We ran TASK on As3 S6 Sc1 [R3m] and found that its directional harmonic mean hole mass ⟨1/mh*⟩⁻¹ is 0.935 m0. We ran N12 on Ba1 Ca2 Nb1 O9 Sr1 Ta1 [P3m1] (remark: doubtful) and found that its directional harmonic mean hole mass ⟨1/mh*⟩⁻¹ is 2.094 m0. We ran PBEsol on F4 Lu3 S4 Sc1 [I4mm] and found that its directional harmonic mean hole mass ⟨1/mh*⟩⁻¹ is 0.467 m0, its Hill-averaged shear modulus GH is 62.69 GPa, its VRH-averaged elastic modulus E is 160.5 GPa, its highest Gamma-point phonon wavenumber of the calculated cell is 401.3 1/cm, its mixing energy relative to ScSF and LuSF in the P4/nmm structure is 9.054 meV/atom and its Poisson's ratio (Voigt–Reuss–Hill average) is 0.280. We ran r2SCAN on indium(III) phosphate (InPO4) [F-43m] (remark: doubtful) and found that its directional harmonic mean hole mass ⟨1/mh*⟩⁻¹ is 4.088 m0. We ran TASK on ordered Ba0.5Sr0.25Ca0.25Te [Cmmm] and found that its directional harmonic mean hole mass ⟨1/mh*⟩⁻¹ is 0.445 m0. When SrBiBO4 [C2/m] is calculated with TM, the directional harmonic mean hole mass ⟨1/mh*⟩⁻¹ is 4.097 m0. We ran TASK on ordered Mg0.2Zn0.8Se0.2Te0.8 [R3m] and found that its directional harmonic mean hole mass ⟨1/mh*⟩⁻¹ is 0.349 m0. When Cl1 Cs3 F2 [P-3m1] is calculated with r2SCAN+SOC (remark: doubtful), the directional harmonic mean hole mass ⟨1/mh*⟩⁻¹ is 4.073 m0. When In1 S2 Sc1 [R-3m] is calculated with TM, the directional harmonic mean hole mass ⟨1/mh*⟩⁻¹ is 0.277 m0 and the relative total energy (R3m phase taken as zero) is -4.27 meV/atom. We ran LDA on NaHgBiS4 [I-4] (remark: doubtful) and found that its directional harmonic mean hole mass ⟨1/mh*⟩⁻¹ is 1.569 m0. We ran OFR2 on Ga1 N5 Y4 [Immm] and found that its directional harmonic mean hole mass ⟨1/mh*⟩⁻¹ is 0.438 m0. When Li1 Na1 Se4 Sn1 Zn1 [Pc] is calculated with PBEsol, the directional harmonic mean hole mass ⟨1/mh*⟩⁻¹ is 0.503 m0, the Hill-averaged shear modulus GH is 10.11 GPa, the VRH-averaged elastic modulus E is 27.40 GPa, the Poisson's ratio (Voigt–Reuss–Hill average) is 0.355 and the speed of sound (longitudinal, polycrystalline) is 3.300 km s⁻¹. We ran rVV10 on ordered AuAlSe0.5S1.5 [Pm] and found that its directional harmonic mean hole mass ⟨1/mh*⟩⁻¹ is 0.331 m0, its Hill-averaged shear modulus GH is 15.76 GPa, its VRH-averaged elastic modulus E is 39.82 GPa, its highest Gamma-point phonon wavenumber of the calculated cell is 471.9 1/cm, its mixing energy relative to AuAlS2 and AuAlSe2 in the Pccm structure is 1.288 meV/atom and its Poisson's ratio (Voigt–Reuss–Hill average) is 0.263. We ran r2SCAN on Cd1 Cs1 F6 Sc1 [P312] (remark: doubtful) and found that its directional harmonic mean hole mass ⟨1/mh*⟩⁻¹ is 6.806 m0. When ordered Ga0.2Al0.8As0.8Sb0.2 [Imm2] is calculated with r2SCAN, the directional harmonic mean hole mass ⟨1/mh*⟩⁻¹ is 0.241 m0, the Hill-averaged shear modulus GH is 42.19 GPa, the VRH-averaged elastic modulus E is 105.5 GPa, the Poisson's ratio (Voigt–Reuss–Hill average) is 0.250 and the calculated Vickers hardness (empirical relation) is 6.371 GPa. We ran optB88-vdW on ScLiO2 [P63/mmc] and found that its directional harmonic mean hole mass ⟨1/mh*⟩⁻¹ is 1.148 m0. We ran r2SCAN on ordered Mg0.2Cd0.8Te [I-4m2] and found that its directional harmonic mean hole mass ⟨1/mh*⟩⁻¹ is 0.268 m0. We ran r2SCAN+SOC on H4 Pd1 Pt1 Rb4 [Cmmm] and found that its directional harmonic mean hole mass ⟨1/mh*⟩⁻¹ is 0.725 m0. We ran r2SCAN on HgZn3S3Te [P3m1] (remark: doubtful: the gap is so narrow that the bands may be inverted) and found that its directional harmonic mean hole mass ⟨1/mh*⟩⁻¹ is 0.241 m0. We ran PBEsol on Ge1 O5 Sb2 [Cmc21] and found that its directional harmonic mean hole mass ⟨1/mh*⟩⁻¹ is 2.373 m0, its Hill-averaged shear modulus GH is 32.77 GPa, its VRH-averaged elastic modulus E is 83.84 GPa, its Poisson's ratio (Voigt–Reuss–Hill average) is 0.279 and its speed of sound (longitudinal, polycrystalline) is 4.282 km s⁻¹. When Ag1 Au1 Br3 Cl2 Cs3 [I4mm] is calculated with r2SCAN, the directional harmonic mean hole mass ⟨1/mh*⟩⁻¹ is 2.599 m0 and the highest Gamma-point phonon wavenumber of the calculated cell is 187.2 1/cm. When Cl1 Cs3 I2 [P-3m1] is calculated with PBEsol, the directional harmonic mean hole mass ⟨1/mh*⟩⁻¹ is 1.570 m0, the Hill-averaged shear modulus GH is 5.07 GPa, the VRH-averaged elastic modulus E is 13.22 GPa, the stiffness matrix element C11 is 17.52 GPa and the stiffness matrix element C12 is 6.52 GPa. When Ga1 N4 Sc2 Y1 [Pmm2] is calculated with PBEsol, the directional harmonic mean hole mass ⟨1/mh*⟩⁻¹ is 1.477 m0, the Hill-averaged shear modulus GH is 38.38 GPa, the VRH-averaged elastic modulus E is 105.5 GPa, the Poisson's ratio (Voigt–Reuss–Hill average) is 0.374 and the speed of sound (longitudinal, polycrystalline) is 6.554 km s⁻¹. When ordered InAs0.8Sb0.2 [I-4m2] is calculated with rMGGAC, the directional harmonic mean hole mass ⟨1/mh*⟩⁻¹ is 0.162 m0. We ran r2SCAN+D3(BJ) on Ag3 Al2 Ga1 S6 [P31m] (remark: doubtful) and found that its directional harmonic mean hole mass ⟨1/mh*⟩⁻¹ is 0.669 m0. We ran TM on As4 Be1 Ge2 Mg1 [I-4] and found that its directional harmonic mean hole mass ⟨1/mh*⟩⁻¹ is 0.206 m0. We ran SOGGA on Ba4Sn3O10 [I4/mmm] (remark: doubtful) and found that its directional harmonic mean hole mass ⟨1/mh*⟩⁻¹ is 1.363 m0. When ordered In0.5Ga0.5P0.25Sb0.25As0.5 [Pm] is calculated with r2SCAN (remark: doubtful: the gap is so narrow that the bands may be inverted), the directional harmonic mean hole mass ⟨1/mh*⟩⁻¹ is 0.058 m0. We ran r2SCAN on Hg2MgZn3S6 [Cm] and found that its directional harmonic mean hole mass ⟨1/mh*⟩⁻¹ is 0.437 m0, its highest Gamma-point phonon wavenumber of the calculated cell is 361.1 1/cm and its mixing energy relative to HgZn2S3 and HgMg2S3 in the R3m structure is 4.484 meV/atom. When Ca1 I6 Rh1 Tl1 [P312] is calculated with r2SCAN (remark: doubtful), the directional harmonic mean hole mass ⟨1/mh*⟩⁻¹ is 0.501 m0. We ran MS1 on Ag1 As1 Au1 Cs4 P1 [Cm] and found that its directional harmonic mean hole mass ⟨1/mh*⟩⁻¹ is 1.143 m0 and its mixing energy relative to Cs4Ag2PAs and Cs4Au2PAs in the Amm2 structure is 0.141 meV/atom. When NaInGeF6 [P312] is calculated with PBEsol, the directional harmonic mean hole mass ⟨1/mh*⟩⁻¹ is 1.353 m0, the Hill-averaged shear modulus GH is 7.83 GPa, the VRH-averaged elastic modulus E is 21.28 GPa, the stiffness matrix element C11 is 43.68 GPa, the stiffness matrix element C12 is 29.04 GPa and the stiffness matrix element C13 is 17.17 GPa.